We ran PBEsol ΔSCF on r2SCAN geometries on N at the Se position paired with N at the Se position in 2H-tungsten(IV) selenide (2H polytype, at the measured lattice, charge 0, atom: W with 2 N at 2.00 Å and 4 Se at 2.56 to 2.59 Å, 2.0 Å from the defect) (remark: such values missed their lab check, which had only other elements) and found that its W 4f core-level binding energy shift from the defect-free crystal is 0.32 eV.